Simulation summary

transition-state theory on optB88-vdW//r2SCAN+rVV10 run on GaN(0001), with OH on three in four of the top Ga atoms and H2O on the rest, reaction O-H* + Ru(tmm)(CO)3 → O-Ru(CO)3(tmm·H)* (Ru(tmm)(CO)3 = tricarbonyl(trimethylenemethane)ruthenium), 1.05 nm² cell, gas at 10 Pa (remark: r2SCAN+rVV10 missed its lab check on sticking probabilities; other bonds change too; the polar slab has an unscreened field; the slab has a lower form; with estimated vibrations) finished: Arrhenius activation energy of the reaction from the adsorbed state (250 °C) = 1.19 eV, log10 of the rate constant of the reaction from the adsorbed state in s⁻¹ (250 °C) = 0.5, log10 of the forward rate per site in s⁻¹, ignoring the reverse reaction (250 °C) = -7.5
rev-vdW-DF2//r2SCAN+rVV10 run on bare cubic TaN(100), distorted, full inhibitor layer of butylphosphonic acid (bound by BuPO3H2 → PC4H10O3* + ½ H2), surface cell area 1.54 nm², 5.2 molecules nm⁻² (remark: r2SCAN+rVV10 missed its lab check on layers' densities and losses; its electronic state is in doubt; r2SCAN+rVV10's magnetism here may be an artefact) finished: mean reaction energy per molecule = -3.85 eV
optB88-vdW//r2SCAN+rVV10 run on Cu(111) (clean surface), reaction CoCp(CO)2 → Co(CO)2* + C5H5* (CoCp(CO)2 = dicarbonyl(cyclopentadienyl)cobalt) at a full inhibitor layer of aniline (bound by aniline → C6H6N* + ½ H2; 5.4 per nm²), less one molecule per cell,, lateral cell area: 1.48 nm² (remark: not checked against measurements; from a constrained structure, not a true saddle; the inhibitors move aside, over an unknown barrier) finished: transition-state energy (relative to the separated reactants) = 2.80 eV, activation barrier (from the adsorbed state) = 3.39 eV, shift of the transition-state energy by the inhibitor (inhibited less uninhibited surface, each at its best site) = 3.19 eV
optB88-vdW//r2SCAN+rVV10 run on amorphous HfO₂ with a surface F density of 6.7 nm⁻², reaction [C4H9S]* + MoO2Cl2 → Cl* + [C4H9S]MoO2Cl at a full inhibitor layer of butanethiol (bound by BuSH + F* → C4H9S* + HF; 4.2 per nm²), lateral cell area: 1.19 nm² (remark: not checked against measurements; an unconfirmed saddle; one patch of a glass that a learned potential made; the slab has a lower form) finished: transition-state energy (relative to the separated reactants) = -0.65 eV, activation barrier (from the adsorbed state) = 0.34 eV
optB88-vdW//r2SCAN+rVV10 run on TiN(111) ending in a complete oxygen layer at the would-be nitrogen sites, with every third O atom bonded to H, reaction O-H* + Hf(NMe2)4 → O-Hf(NMe2)3* + HNMe2 (Hf(NMe2)4 = tetrakis(dimethylamido)hafnium) at a full inhibitor layer of 3-hexyne (bound by hexyne + H* → C6H11*; 3.1 per nm²), lateral cell area: 1.62 nm² (remark: not checked against measurements; from a constrained structure, not a true saddle) finished: transition-state energy (relative to the separated reactants) = 4.99 eV, activation barrier (from the adsorbed state) = 5.89 eV
r2SCAN+rVV10 run on Ru(0001) (clean surface), bis(cyclopentadienyl)dimethylhafnium adsorbed on a full inhibitor layer of bis(dimethylamino)dimethylsilane (bound by SiMe2(NMe2)2 → SiC6H17N2* + ½ H2; 1.9 per nm²), lateral cell area: 1.57 nm² (remark: not checked against measurements) finished: molecular adsorption energy (negative if bound) = -0.68 eV
transition-state theory on HSE06-D3(BJ)//r2SCAN+rVV10 run on OH-covered wurtzite CoO(0001) (5.7 bridging OH/nm²) as a model for the native oxide on Co, reaction Ru(tmm)(CO)3 → Ru(tmm)(CO)2* + CO (Ru(tmm)(CO)3 = tricarbonyl(trimethylenemethane)ruthenium) at a full inhibitor layer of butylphosphonic acid (bound by BuPO3H2 → PC4H10O3* + H*; 2.8 per nm²), 1.40 nm² slab cell, gas phase at 10 Pa (remark: not checked against measurements; with estimated vibrations) finished: log10 of the rate constant of the reaction from the adsorbed state in s⁻¹ (250 °C) = -9.9
ωB97M-V//r2SCAN+rVV10 run on amorphous WO3 with 4.1 OH per nm² (a model of tungsten's native oxide), carrying the product of O-H* + Ru(acac)2(CO)2 → O-Ru(acac)(CO)2* + Hacac, H2 adsorbed, lateral cell area: 1.46 nm² (remark: not checked against measurements; one patch of a glass that a learned potential made; the precursor's own reaction is doubtful) finished: molecular adsorption energy (negative if bound) = -0.11 eV
transition-state theory on r2SCAN+rVV10 run on OH-terminated amorphous SiO₂ (4.1 OH nm⁻²), reaction O-[C3H9Si]* + AlH3(NMe3) → O-AlH2(NMe3)* + [C3H9Si]H (AlH3(NMe3) = trihydrido(trimethylamine)aluminium) at a full inhibitor layer of (dimethylamino)trimethylsilane (bound by SiMe3(NMe2) + H* → SiC3H9* + C2H7N; 2.8 per nm²), 1.45 nm² slab cell, gas phase at 10 Pa (remark: not checked against measurements; one patch of a glass that a learned potential made; the slab has a lower form; with estimated vibrations) finished: log10 of the prefactor of the reaction from the adsorbed state in s⁻¹ (250 °C) = 11.3, log10 of the rate constant of the reaction from the adsorbed state in s⁻¹ (250 °C) = 2.0
r2SCAN+rVV10 run on Cu2O(100) with 5.6 bridging OH per nm² (a model of copper's native oxide), carrying the product of O-H* + Ru(EtCp)(dmpd) → O-Ru(EtCp)* + Hdmpd, reaction Ru(EtCp)* + H2 → RuH* + EtCpH, 1.43 nm² cell (remark: not checked against measurements; the precursor's own reaction is doubtful) finished: reaction energy (from the separated reactants to the adsorbed products) = 0.01 eV, reaction energy (from the separated reactants to the separated products) = 2.55 eV, desorption energy of the gaseous product = 2.53 eV
transition-state theory on rev-vdW-DF2//r2SCAN+rVV10 run on bare W(110), reaction MoO2(acac)2 → C10H13MoO6* + H* (by C-H scission; MoO2(acac)2 = bis(acetylacetonato)dioxomolybdenum) at a full inhibitor layer of aniline (bound by aniline → C6H6N* + ½ H2; 2.7 per nm²), less one molecule per cell,, 1.48 nm² cell, gas at 10 Pa (remark: not checked against measurements; assumes that the H is carried off; with estimated vibrations) finished: log10 of the net rate per site in s⁻¹, ignoring competing reactions (150 °C) = 2.2, log10 of the net rate per site in s⁻¹, ignoring competing reactions (250 °C) = 3.9, log10 of the net rate per site in s⁻¹, ignoring competing reactions (350 °C) = 4.1
transition-state theory on ωB97M-V//r2SCAN+rVV10 run on amorphous Al₂O₃ with a surface F density of 7.2 nm⁻², tetrakis(dimethylamido)hafnium adsorbed on a full inhibitor layer of aniline (bound by aniline → aniline*; 0.9 per nm²), lateral cell area: 1.11 nm² (remark: not checked against measurements; one patch of a glass that a learned potential made; the slab has a lower form; with estimated vibrations) finished: Arrhenius activation energy of molecular desorption (250 °C) = 1.77 eV, log10 of the rate constant of molecular desorption in s⁻¹ (150 °C) = 0.6, log10 of the rate constant of molecular desorption in s⁻¹ (250 °C) = 4.7, log10 of the rate constant of molecular desorption in s⁻¹ (350 °C) = 7.4
transition-state theory on r2SCAN+rVV10 run on β-Si3N4(0001) with 6.0 OH and 6.0 NH per nm², carrying the product of O-H* + Mo(NtBu)2(NMe2)2 → O-Mo(NtBu)2(NMe2)* + HNMe2, H2 adsorbed, 1.50 nm² slab cell, gas phase at 10 Pa (remark: not checked against measurements; the precursor's own reaction is doubtful; the slab has a lower form) finished: log10 of the equilibrium fractional coverage by the intact molecule, ignoring reactions (250 °C) = -7.9
optB88-vdW//r2SCAN+rVV10 run on amorphous TiO2 with 4.1 OH per nm², carrying the product of O-H* + Ru(chd)(CO)3 → O-Ru(CO)3(chd·H)*, H2 adsorbed, lateral cell area: 1.46 nm² (remark: not checked against measurements; one patch of a glass that a learned potential made) finished: molecular adsorption energy (negative if bound) = -0.13 eV
transition-state theory on r2SCAN+rVV10 (no better than guessing on published processes) run on adsorbate-free Cu(111) paired with hydroxylated monoclinic-phase ZrO₂(-111) bearing 4.5 bridging OH per square nanometre, initial uptake of dimethylbis(methylcyclopentadienyl)hafnium with no inhibitor, p_precursor = 10 Pa (remark: this method missed its lab check on sticking probabilities; first steps on ideal surfaces, not a film's selectivity; the limits are for a further step that takes 1 s or no time; this approach missed its lab check on selectivity; uptake on Cu(111) may be too high) finished: lower limit of log10 of the uptake rate on Cu(111) over that on ZrO2 (150 °C) = -4.6, lower limit of log10 of the uptake rate on Cu(111) over that on ZrO2 (250 °C) = -4.0, lower limit of log10 of the uptake rate on Cu(111) over that on ZrO2 (350 °C) = -3.2, upper limit of log10 of the uptake rate on Cu(111) over that on ZrO2 (150 °C) = 0.0, upper limit of log10 of the uptake rate on Cu(111) over that on ZrO2 (250 °C) = -1.6, upper limit of log10 of the uptake rate on Cu(111) over that on ZrO2 (350 °C) = -1.4
transition-state theory on optB88-vdW//r2SCAN+rVV10 run on amorphous MoO₃ with 4.1 × 10¹⁴ OH/cm² (model of Mo native oxide), reaction O-[C5H5N]* + MoO2Cl2 → O-MoOCl2(O[C5H5N])* at a full inhibitor layer of pyridine (bound by pyridine → C5H4N* + H*; 2.0 per nm²), less one molecule per cell,, 1.46 nm² slab cell, gas phase at 10 Pa (remark: not checked against measurements; a lower path may exist; a structure isn't fully relaxed; from a constrained structure, not a true saddle; its electronic state is in doubt; one patch of a glass that a learned potential made; the product can fall back, so it assumes a further step that takes 1 s; with estimated vibrations) finished: log10 of the net rate per site in s⁻¹, ignoring competing reactions (250 °C) = -14.7, log10 of the net rate per site in s⁻¹, ignoring competing reactions (400 °C) = -14.5, log10 of the net rate per site in s⁻¹, ignoring competing reactions (550 °C) = -14.5
RPBE//r2SCAN+rVV10 run on native-oxide model for ruthenium consisting of a disordered RuO₂ layer on Ru(0001) with 3.8 OH per square nanometre, reaction Ru(chd)(CO)3 → Ru(CO)3* + chd* (Ru(chd)(CO)3 = tricarbonyl(1,3-cyclohexadiene)ruthenium), lateral cell area: 1.57 nm² (remark: r2SCAN+rVV10 missed its lab check on barriers; its electronic state is in doubt; one patch of a glass that a learned potential made; the saddle may be that of another motion) finished: transition-state energy (relative to the separated reactants) = 3.29 eV
HSE06-D3(BJ)//r2SCAN+rVV10 run on H-terminated Si₀.₅Ge₀.₅(100)-(2×1) (one H per dimer atom), reaction Si-H* + GeCl4 → Si-GeCl3* + HCl, lateral cell area: 1.22 nm² (remark: r2SCAN+rVV10 missed its lab check on barriers; one random arrangement of the alloy; other bonds change too) finished: activation barrier (from the adsorbed state) = 1.60 eV, transition-state energy (relative to the separated reactants) = 1.08 eV
transition-state theory on rev-vdW-DF2//r2SCAN+rVV10 (no better than guessing on published processes) run on bare ruthenium (0001) vs. bare amorphous HfO₂, initial uptake of tricarbonyl(2,3-dimethylbutadiene)ruthenium with no inhibitor, p_precursor = 10 Pa (remark: this method missed its lab check on sticking probabilities; first steps on ideal surfaces, not a film's selectivity; one patch of a glass that a learned potential made; the limits are for a further step that takes 1 s or no time; this approach missed its lab check on selectivity; uptake on Ru(0001) may be too high) finished: lower limit of log10 of the uptake rate on Ru(0001) over that on bare HfO2 (150 °C) = 2.6, lower limit of log10 of the uptake rate on Ru(0001) over that on bare HfO2 (250 °C) = 3.5, lower limit of log10 of the uptake rate on Ru(0001) over that on bare HfO2 (350 °C) = 4.0, upper limit of log10 of the uptake rate on Ru(0001) over that on bare HfO2 (150 °C) = 7.9, upper limit of log10 of the uptake rate on Ru(0001) over that on bare HfO2 (250 °C) = 10.4, upper limit of log10 of the uptake rate on Ru(0001) over that on bare HfO2 (350 °C) = 9.8
r2SCAN+rVV10 run on (2×1)-reconstructed Si(100) with each dimer capped by one NH₂ and one H (NH₂ groups all on the same side of the row), reaction Si-H* + Ru(tmm)(CO)3 → Si-Ru(CO)3(tmm·H)* (Ru(tmm)(CO)3 = tricarbonyl(trimethylenemethane)ruthenium), lateral cell area: 1.18 nm² (remark: not checked against measurements) finished: reaction energy (from the separated reactants to the adsorbed products) = -0.55 eV
rev-vdW-DF2//r2SCAN+rVV10 run on hydroxylated rutile SnO₂(110) carrying 4.7 terminal OH per nm² and 4.7 bridging OH per nm², bis(cyclopentadienyl)ruthenium adsorbed, lateral cell area: 1.29 nm² (remark: not checked against measurements; an electron probably moves on adsorption; sensitive to the slab's thickness) finished: molecular adsorption energy (negative if bound) = -0.63 eV
transition-state theory on r2SCAN+rVV10 (no better than guessing on published processes) run on bare RuO₂(110) versus amorphous HfO₂ with 6.7 OH per nm², initial uptake of tetrakis(dimethylamido)hafnium with no inhibitor, p_precursor = 10 Pa (remark: this method missed its lab check on sticking probabilities; first steps on ideal surfaces, not a film's selectivity; one patch of a glass that a learned potential made; this approach missed its lab check on selectivity; uptake on RuO2(110) may be too high) finished: log10 of the uptake rate on RuO2(110) over that on HfO2 (150 °C) = 0.0, log10 of the uptake rate on RuO2(110) over that on HfO2 (250 °C) = 0.0, log10 of the uptake rate on RuO2(110) over that on HfO2 (350 °C) = 0.0
r2SCAN+rVV10 run on hydroxylated hexagonal La2O3(0001), with 10.0 OH per nm², reaction O-H* + Hf(NMe2)4 → O-Hf(NMe2)3* + HNMe2 (Hf(NMe2)4 = tetrakis(dimethylamido)hafnium), 1.20 nm² cell (remark: other bonds change too; the slab has a lower form; the surface has many forms, and lower ones may exist) finished: length of the new Hf-O bond in the product = 2.01 Å
optB88-vdW//r2SCAN+rVV10 run on bare Pt(111), MoCl5 adsorbed on a full inhibitor layer of butanal (bound by butanal → C4H7O* + ½ H2; 5.4 per nm²), 1.67 nm² cell (remark: not checked against measurements; the adsorbed precursor is ionized, so this holds only at about one per cell; the reference layer relaxed to a lower form) finished: molecular adsorption energy (negative if bound) = -1.02 eV